Calculated properties

Formula & Case & Functional & Remark & Result \\
\hline
α-cristobalite SiO2(101) with 4.9 single silanols per nm² & reaction O-SiH3* + Me2NNH2 → O-SiH2(NHNMe2)* + H2 (co-reactant's ligand exchange; following O-H* + SiH3(NiPr2) → O-SiH3* + HNiPr2; the grafted Si is bonded to one O of the surface), 1.63 nm² cell & RPBE//r2SCAN+rVV10 & not checked against measurements & reactant Ead (negative for exothermic adsorption) -0.18 eV; reaction energy with reactants and products at infinite separation -0.43 eV; final-state energy with the by-product desorbed, referenced to the isolated reactants (best site found) -0.55 eV; E(adsorbed products before desorption) − E(separated reactants) -0.43 eV; desorption energy of the gaseous byproduct 0.00 eV \\
Si(100)-(2×1), with one H on each dimer atom & reaction Si-H* + Ga(NMe2)3 → Si-Ga(NMe2)2* + HNMe2 (ligand exchange on a hydrogen-ended surface), 1.18 nm² cell & RPBE//r2SCAN+rVV10 & not checked against measurements & reactant Ead (negative for exothermic adsorption) 0.51 eV; reaction energy with reactants and products at infinite separation -0.20 eV; E(adsorbed products before desorption) − E(separated reactants) -0.17 eV; desorption energy of the gaseous byproduct -0.03 eV \\